Computed values

aluminum nitride, V_Al–Zr_Al center, charge 0, spin 1, about Cs symmetry, nucleus: Al with 4 N at 1.87 to 1.89 Å, 1.87 Å from the atom with the most spin, mean of 2 alike, the lower in isotropic coupling's size of 2 such by PBEsol on HSE06 geometries (remark: the sign means little, as η is near 1) -> ²⁷Al CQ -3.17 MHz